First-principles data

Task: estimate the DFT (r2SCAN) result for a neutral vacancy on the Gd sublattice (V_{Gd}) in Re₄GdSi₂ (Pnnm) (at the Gd-rich extreme).
Answer: unrelaxed formation energy 5.03 eV and change of net moment 7.1 μB

Q: What does DFT (r2SCAN) give for ScHf2Fe3 (P4/mmm)?
A: The states at Fermi level with spin-orbit coupling is 0.35 per eV per atom and the cohesive energy with spin-orbit coupling is 5.02 eV/atom.

Task: estimate the r2SCAN+rVV10 with HSE06 band edges result for F substituting for S (F_{S}) in ordered MgTe₀.₅S₀.₅ (P3m1).
Answer: zero phonon line (hole capture at charge 0) 1.98 eV, relaxation energy (hole capture at charge 0) 1.05 eV, mean phonon energy (hole capture at charge 0) 26 meV, lower bound on the Huang Rhys factor (hole capture at charge 0) 40.3, classical barrier to nonradiative capture (hole capture at charge 0) 0.21 eV and emission peak if radiative (hole capture at charge 0) 0.93 eV

Task: estimate the DFT (r2SCAN) result for the Pt2Mo-type Ni₂Mo (001) surface (Immm) (top layer Ni, then Mo).
Answer: surface energy 2.86 J/m2

Task: estimate the r2SCAN+rVV10 result for Pd2RhSe6 (C2/m).
Answer: layer thickness between outermost nuclei 2.78 Å, layer spacing in the crystal 5.40 Å and shortest contact between layers 3.10 Å

Task: estimate the hybrid DFT (HSE06) result for a complex of La substituting for Hf and Sc substituting for Hf (La_{Hf}–Sc_{Hf}) in polar orthorhombic HfO₂ (Pca2₁) (remark: the host may rearrange around La_Hf–Sc_Hf(0)).
Answer: binding energy (positive if they attract) (La_Hf(0) + Sc_Hf(0) → La_Hf–Sc_Hf(0)) 1.07 eV

Q: What does r2SCAN+U+rVV10 give for NiLiCl₄ (P1̄)?
A: The formation energy is -1.11 eV/atom.

Q: What does r2SCAN with HSE06 band edges give for N on the Zn site (N_{Zn}) in wurtzite-derived WZn₃N₄ (Wyckoff position 4b (0.25, 0.33, 0.5), chemical potentials fixed by the host's decomposition products)?
A: The formation energy with Fermi level at valence band top (charge -3) is 13.52 eV.